First-principles data

formula  space group  case  method  remark  isotropic part of the nitrogen-14 hyperfine tensor [MHz]  nitrogen-14 anisotropic hyperfine parameter (A∥ − a)/2 [MHz]  ¹⁴N quadrupole coupling constant e²qQ/h [MHz]  integrated spin magnetization in the atom's Voronoi volume [electrons]
beta-Si$_{3}$N$_{4}$  P6$_{3}$/m  silicon-on-nitrogen antisite adjacent to a nitrogen vacancy defect, charge -1, spin 1/2, on the N site with 3 Si at a mean 1.74 Å and the N site with 3 Si at a mean 1.74 Å, about C1 symmetry, nucleus: N with 3 Si at 1.71 to 1.76 Å, 1.76 Å from the atom with the most spin  DD-PBE0 on HSE06 geometries  this charge is never the stable one  5.79  1.14  -2.55  0.023
wurtzite GaN  P6$_{3}$mc  aluminum-on-gallium substitution adjacent to a nitrogen self-interstitial, charge 0, spin 1/2, about C1 symmetry, nucleus: N with 1 N at 1.36 Å, 2 Ga at 1.89 to 1.95 Å and 1 Al at 2.15 Å, part of the defect, 1.36 Å from the atom with the most spin  DD-PBE0 on HSE06 geometries  -  5.68  14.7  -4.35  0.260